Simulation summary

La₄RuRh₂ [C2/m, monoclinic] by r²SCAN → reflectance at 450 nm 55 %, reflectance at 550 nm 52 %, reflectance at 633 nm 53 %, reflectance at 650 nm 53 %
K₂MgCr₂O₈·2H₂O [P-1, triclinic] by r²SCAN → band gap pressure coefficient 12.0 meV/GPa, calculated hydrostatic deformation potential of the gap (dE_g/dlnV) -0.48 eV, calculated direct band gap deformation potential ∂E_g,dir/∂ln V -0.42 eV, bulk modulus B 39.8 GPa
Rh₂PdPt₃ [P4/mmm, tetragonal] by r²SCAN → CIE L* 90, a* coordinate in CIELAB color space 1, CIE 1976 b* coordinate 2, CIELAB chroma C* 2
C8H24MnN2Se10Sn4 [I-4], 119Sn Mössbauer spectrum by r²SCAN+rVV10 → Sn Mössbauer shift δ (w.r.t. CaSnO₃ or SnO₂) 1.55 mm/s, quadrupole splitting ΔE_Q of Sn 0.61 mm/s, principal component of the electric field gradient at the tin site -7.23 ×10²¹ V/m², EFG asymmetry (Sn) 0.31
SnSbF₆ [Fm-3m, cubic] by r²SCAN → CIE L* 26, a* coordinate in CIELAB color space -16, CIE 1976 b* coordinate -4, CIELAB chroma C* 16
Ru₂HfAl [P4/mmm, tetragonal] by r²SCAN → worst-axis ρ_0λ 12.2 ×10⁻¹⁶ Ω m²
LiPa₂UO₈ [F222, orthorhombic] by HSE → calculated E_g 2.98 eV
AgAuGa [P-6m2, hexagonal] by r²SCAN → Ag 4d projected DOS at the Fermi level (states/eV per Ag atom) 0.067, Au 5d projected DOS at the Fermi level (states/eV per Au atom) 0.12, Ga 4s projected DOS at the Fermi level (states/eV per Ga atom) 0.11, Ga 4p projected DOS at the Fermi level (states/eV per Ga atom) 0.42
Sc₃AsTe₃ [P6₃/m, hexagonal] by r²SCAN+rVV10 → Sc 3d projected DOS at the Fermi level (states/eV per Sc atom) 0.10, As 4s projected DOS at the Fermi level (states/eV per As atom) 0.003, As 4p projected DOS at the Fermi level (states/eV per As atom) 0.019, Te 5s projected DOS at the Fermi level (states/eV per Te atom) 0.00, Te 5p projected DOS at the Fermi level (states/eV per Te atom) 0.023
CrPo₂ [Pnnm, orthorhombic] by r²SCAN+rVV10 → occupation n_3d per Cr atom 4.9, occupied Cr 3d band centre relative to E_F -2.23 eV, occupation n_6p per Po atom 4.3, occupied Po 6p band centre relative to E_F -3.15 eV
C₂H₅N₃S₂ [P2₁, monoclinic] by r²SCAN+rVV10 → energy above hull (E_hull) 71 meV per atom, cohesive energy per atom 4.14 eV atom⁻¹, density ρ 1.73 g cm⁻³
Ag8AlSn2 [P-1] by r²SCAN → worst-axis ρ_0λ 17.7 ×10⁻¹⁶ Ω m²